Calculated properties

[PBE+D3(BJ)] ordered In0.2Ga0.4Al0.4As(010) surface (Cm), 4.1 Å thick layer: valence band maximum below the vacuum level = 5.36 eV
[PBE] Nb4TeS3Se4, sheet (remark: doubtful: it includes the strain energy of another functional's geometry): formation energy from the elements = -0.83 eV atom⁻¹
[PBEsol] ordered ZnSe0.5Te0.5 (R3m), zinc-site indium (In_Zn) (next to 1 Se and 3 Te), substitution level 1/14: computed largest energy gap near the Fermi level = 0.507 eV, computed energy of the lowest unoccupied state relative to the highest occupied state = 0.000 eV; vs experiment: undoped ZnSe0.5Te0.5 (alloy, F-43m): band gap 2.12 eV
[PBEsol] CsPt3RbS4 (Fmm2): bulk modulus = 24 GPa
[PBE+D3(BJ)] AlOCl (aluminum oxide chloride) (Pmmn), atomically thin sheet, 2-layer slab: valence band maximum below the vacuum level = 7.85 eV
[PBE+D3] ordered ZnS0.5Se0.5(10-10) surface (P63mc), 6.8 Å thick layer (remark: doubtful: it includes the strain energy of another functional's geometry): surface formation energy = 0.61 J m-2
[r²SCAN] Fe3NiPdPt (Amm2), iron-site ruthenium (Ru_Fe) (next to 4 Fe, 2 Ni, 2 Pd and 4 Pt), substitution level 1/18 (remark: doubtful: it includes the strain energy of another functional's geometry): energy of substitution = 0.65 eV
[r2SCAN+D3(BJ)] ordered InTe0.25Se0.5S0.25 (Cm), atomically thin sheet, 1-layer slab: formation energy from the elements = -0.56 eV atom⁻¹
[PBEsol] ordered Ba0.5Sr0.5FI (P21/m): cell parameter a = 7.630 Å, unit-cell parameter b = 4.559 Å, unit-cell parameter c = 11.97 Å
[PET-OMAD-S (machine-learned potential)] ordered Ge0.625Si0.375 (P1), silicon-site indium (In_Si) (site 3 of 3), substitution level 1/12: energy of substitution = 0.65 eV
[r²SCAN] InN6Sc5 (P-3m1): cell parameter a = 3.214 Å, unit-cell parameter c = 15.65 Å
[LAK] Hg2SSe (P3m1): computed electronic band gap = 0.00 eV
[SCAN] BGaSbTi6 (P-6), neutral interstitial hydrogen atom (H_i), 27-atom supercell: N(E) within ~0.4 eV of EF = 0.638 states/eV per atom
[r²SCAN] ordered Ge0.4Si0.6 (C2/m), germanium-site phosphorus (P_Ge) (next to 3 Ge and 1 Si), substitution level 1/12: energy of substitution = 0.49 eV
[PBE] Sc5Si3 (P63/mcm), neutral Si vacancy, 32-atom cell: N(E) within ~0.4 eV of EF = 0.767 states/eV per atom
[EAM (force field)] Co2Fe3Ni (Cmmm) (remark: doubtful: it relaxed to a cell whose proportions differ from the given one's by over 8%): Voigt–Reuss–Hill shear modulus = 59.16 GPa, polycrystalline Young's modulus (Hill) = 158.8 GPa, ν_VRH = 0.342, longitudinal sound speed in the polycrystalline material = 5.435 km/s, aggregate shear-wave velocity VS = 2.664 km/s, elastic-constant Debye temperature TD = 395.5 K
[PBE] GeN4Si2 (P21/m) (remark: doubtful): formation energy from the elements = -0.66 eV atom⁻¹
[MACE-MPA-0 (machine-learned potential)] wurtzite cadmium monoxide(11-20) surface (P63mc), 3.6 Å thick layer: surface formation energy = 0.58 J m-2; vs experiment: CdO (Fm-3m): mean surface energy 0.5 J/m² (rough surface enthalpy from heat of dissolution of powder, heat of solution calorimetry)
[PBE+D3(BJ)] MoSeTe (P63mc): hole eff. mass (directional harmonic avg.) = 1.070 m_e, Voigt–Reuss–Hill shear modulus = 41.30 GPa, polycrystalline Young's modulus (Hill) = 98.53 GPa, elastic stiffness c11 = 159.2 GPa, elastic stiffness c12 = 34.68 GPa
[PBEsol] Al5IrRh4 (P4/m), aluminum-site mercury (Hg_Al) (next to 8 Rh), substitution level 1/15: energy of substitution = 2.78 eV
[PBEsol] In3N2As (Imm2), (100) surface, 5.6 Å film: valence band maximum below the vacuum level = 5.03 eV
[PBE+D3(BJ)] gamma-indium(II) selenide (R3m), atomically thin sheet, 2-layer slab: hole eff. mass (directional harmonic avg.) = 2.006 m_e
[HSEsol] 2H-SiC (P63mc), (10-10) surface, 13.4 Å film, hydrogen-capped: computed minimum direct band gap = 3.873 eV; vs experiment: bulk SiC (cubic, F-43m): smallest direct gap 6.0 eV (300 K)
[PBEsol] tetragonal rutile vanadium(IV) oxide(100) surface, 6.8 Å thick layer: work function Φ = 5.68 eV; vs experiment: VO2 (P21/c): work function 4.81 eV